First-principles data

r²SCAN+rVV10 predicts that a surface Hf atom (bonded to 6 O and H; 3.0 Å below the adsorbate-free surface's top heavy atom) beside intact adsorbed SiH3Cl on a-HfO2 (6.7 OH/nm²) (coverage 0.84 per nm²) (remark: one small patch, and a learned potential made the glass; at best metastable, as a reacted form is lower) has a d_min(Hf–O) of 1.99 Å, a largest bond length d(Hf–O) of 2.46 Å and a length of the Hf–H bond of 2.14 Å.